LuB6 (Pm-3m): calculated and measured properties

### Lattice constant a
| source | value | notes |
|---|---|---|
| PBEsol | 4.057 Å | calculated |
| r2SCAN | 4.068 Å | calculated |
| measured | 4.11 Å | cubic, CsCl type |
| measured | 4.12 Å | cubic, CsCl type |

### Density
| source | value | notes |
|---|---|---|
| r2SCAN | 5.915 g/cm³ | calculated |
| PBEsol | 5.958 g/cm³ | calculated |
| measured | 5.74 g/cm³ | X-ray |
| measured | 5.701 g/cm³ | X-ray density |
| measured | 5.76 g/cm³ | cubic, CsCl type |